Simulation summary

[DFT-PBEsol] antipolar Pbca-HfO2 with 6.25% of the host cations replaced by yttrium and 1.56% of the oxygen sites left vacant to compensate, in-plane lattice fixed to the polar phase's (001) plane at +3% biaxial strain, most stable orientation of this phase, one Hf30Y2O63 special quasirandom structure (remark: not checked against measurements): energy relative to the polar Pca21 film = -24.0 meV per formula unit
[DFT-PBEsol] antipolar o-ZrO2 (Pbca) with Ti substituted at 12.5% of the cation sites, in-plane lattice fixed to the polar phase's (001) plane at 0% biaxial strain, most stable orientation of this phase, one Zr28Ti4O64 special quasirandom structure (remark: not checked against measurements): energy relative to the polar Pca21 film = -3.6 meV per formula unit